Simulation summary

Q: What does HSE06 with spin-orbit coupling where it matters, at 300 K give for GeP in #160?
A: The HSE06 density-of-states hole mass mdh is 0.62 m₀.

Q: What does r²SCAN give for Mg2PbN in #194?
A: The net magnetic moment μ is 0.00 μ_B/atom.

Q: What does a thermal average over PBEsol's bands (fitted to HSE06's, with spin-orbit coupling) give for LiAl3SiAs2 in P3m1 (carriers: holes)?
A: The conductivity effective mass of holes from the HSE06 band structure is 0.433 m₀.

Task: estimate the r²SCAN+rVV10 result for Ba2PtIn2As3(10-13) in #187.
Answer: surface energy σ 0.82 J m-2

Q: What does r²SCAN+rVV10 give for TlHoS2 in #166?
A: The density is 7.08 g cm⁻³ and the signed distance to the hull of all other phases (positive above) is -41 meV atom⁻¹.

Task: estimate the r²SCAN result for K2Ba2ZrSb2Te2 in #14.
Answer: density 3.93 g cm⁻³ and crystal binding energy relative to isolated atoms 3.52 eV atom⁻¹

Task: estimate the r²SCAN result for ScZr2B2N2 in R-3m (spin-orbit: if heavy).
Answer: r2SCAN electron-phonon resistivity at room temperature in the lowest-resistivity direction, including any SOC correction 10.15 μΩ·cm, resistivity anisotropy ρ_max/ρ_min (r2SCAN, with any spin-orbit correction) 2.33, ρph(77 K) from Ziman's resistivity formula 0.65 μΩ·cm, (1/ρ)(dρ/dT) of the phonon-limited resistivity at room temperature in r2SCAN with any SOC correction 0.487 % per K, Drude relaxation time at room temperature (r2SCAN, with any spin-orbit correction) 17.2 fs and Drude plasma frequency from r2SCAN, SOC-corrected where applicable 4.76 eV

Q: What does vdW-DF-cx give for TiTa3S8 in #164?
A: The atomic volume is 18.7 A^3/atom.

Task: estimate the r²SCAN+U result for Cu3BO3(01-12) in #167.
Answer: IP 5.19 eV

Q: What does r²SCAN give for BiO2 in #194?
A: The density is 3.69 g cm⁻³, the signed distance to the hull of all other phases (positive above) is 372 meV atom⁻¹, the crystal binding energy relative to isolated atoms is 3.35 eV atom⁻¹ and the density of states at the Fermi level is 0.01 per eV per atom.

Q: What does ensemble Monte Carlo (on r²SCAN's valleys corrected by HSE06) give for CdI2-type SiS2 in P-3m1?
A: The Monte Carlo electron mobility along the field is 210 cm² V⁻¹ s⁻¹, the ensemble-averaged electron energy at a field strength of 100 kV/cm is 0.060 eV, the mean electron velocity over the first 50 nm of travel (E = 100 kV/cm) is 1.03 10⁷ cm/s and the electron drift velocity at 100 kV/cm is 1.06 10⁷ cm/s.

Task: estimate the strained cells' levels (r²SCAN, without spin-orbit coupling) result for CsKIn2Sb8 in #5.
Answer: electron deformation potential 1.8 eV